crystal  space group  case  theory  remark  result
C  Fd-3m  Be on C's site next to S on C's site, charge -1, spin 1/2, about Cs symmetry, nucleus: C with 3 C at 1.51 Å and 1 Be at 1.61 Å, 2.54 Å from the atom with the most spin  DD-PBE0 on HSE06 geometries  -  carbon-13 contact hyperfine coupling 24.3 MHz; dipolar ¹³C hyperfine coupling constant T (A∥ = a_iso + 2T) 1.69 MHz; atomic spin population (Voronoi partitioning) 0.025 electrons
4H-silicon carbide  -  beryllium-germanium pair (Be_Si–Ge_Si), 4H polytype, charge -1, spin 1/2, on the hexagonal site of Si and the hexagonal site of Si, about C1 symmetry, nucleus: C with 4 Si at 1.88 to 1.90 Å, 2.97 Å from the atom with the most spin, mean of 2 alike  r2SCAN on HSE06 geometries  in a test radical the isotropic part was over 25% off the all-electron value  carbon-13 contact hyperfine coupling 12.3 MHz; dipolar ¹³C hyperfine coupling constant T (A∥ = a_iso + 2T) 4.34 MHz